Calculated properties

Within rev-vdW-DF2, the band of the N-C stretch of CH3 bonded to N (mixed with the N-C stretch of CH2 bonded to C and N; one mode per cell) at the reacting site after the step O-H* + (O)2Hf(NEtMe)2* → (O)3Hf(NEtMe)* + HNEtMe (earlier: Hf(NEtMe)4 binds at O-H and loses NEtMe as HNEtMe, then the grafted group loses NEtMe as HNEtMe to another O-H) on amorphous SiO2 with 4.1 OH per nm² (1.5 nm² cell) (remark: such values missed their lab check in r2SCAN+rVV10; one small patch, and a learned potential made the glass; the product may have lower forms) is found to have a harmonic vibrational frequency of 1140 1/cm. The band of the Hf-O stretch of OH bonded to Hf (mixed with the bend of OH bonded to Hf; 2 modes per cell) at the reacting site before the step O-H* + MoO2Cl2 → O-MoO2Cl* + HCl on amorphous HfO$_2$ surface carrying 6.7 × 10¹⁴ OH/cm² (lateral cell size 1.2 nm²) was studied in PBEsol (remark: such values missed their lab check in r2SCAN+rVV10; one small patch, and a learned potential made the glass), where its harmonic vibrational frequency (intensity-weighted average) equals 555 1/cm. Within PBEsol, the band of the rock of NH2 bonded to Hf (one mode per cell) at the reacting site before the step N-H* + N-Hf(NH2)3* → (N)2Hf(NH2)2* + NH3 (earlier: HfCl4 binds at N-H and loses Cl as HCl, then NH3 replaces the grafted group's Cl with NH2, releasing HCl (three times)) on β-phase Si$_3$N$_4$ (0001) surface with areal densities of 6.0 NH$_2$/nm² and 6.0 NH/nm² (lateral cell size 1.5 nm²) (remark: such values missed their lab check in r2SCAN+rVV10; less sure, as it couples to atoms that were held) is found to have a harmonic vibrational frequency of 615 1/cm. Within PBEsol, the band of the bend of SiH bonded to C and two Si (mixed with the C-Si stretch of SiH2 bonded to C and Si; skeletal bend at C bonded to four Si; the highest in wavenumber of 3 such; one mode per cell) at the reacting site after the step Si2H6(g) → Si2H5* + H* (at the two atoms of one dimer (bare Si and bare C)) on bare Si(001)-2×1 (lateral cell size 2.4 nm²) (remark: the product may have lower forms) is found to have a harmonic vibrational frequency of 786 1/cm. The band of the bend of OH bonded to two Zn (mixed with the twist of SiH2 bonded to two O; torsion of OH bonded to Si; the higher in wavenumber of 2 such; one mode per cell) at the reacting site after the step O-SiH3* + H2O → O-SiH2(OH)* + H2 (earlier: SiH3(NiPr2) binds at O-H and loses NiPr2 as HNiPr2) on amorphous InGaZnO$_4$ surface carrying 6.9 × 10¹⁴ OH/cm² (lateral cell size 1.2 nm²) was studied in rev-vdW-DF2 (remark: such values missed their lab check in r2SCAN+rVV10; one small patch, and a learned potential made the glass; the product may have lower forms), where its harmonic vibrational frequency equals 781 1/cm. The band of the N-H stretch of NH bonded to three Ru (one mode per cell) at the reacting site after the step NH2* → NH* + H* (earlier: NH2 is adsorbed alone) on pristine Ru(0001) (lateral cell size 1.0 nm²) was studied in rev-vdW-DF2 (remark: such values missed their lab check in r2SCAN+rVV10; the product may have lower forms), where its harmonic vibrational frequency equals 3336 1/cm. Within PBEsol, the band of the bend of OH bonded to two Al (one mode per cell) at the reacting site before the step O-MoCl4* + H2O → O-MoCl3(OH)* + HCl (earlier: MoCl5 binds at O-H and loses Cl as HCl) on hydroxylated α-Al$_2$O$_3$(0001) surface with 15.3 bridging OH groups per nm² (lateral cell size 1.4 nm²) (remark: such values missed their lab check in r2SCAN+rVV10) is found to have a harmonic vibrational frequency of 853 1/cm.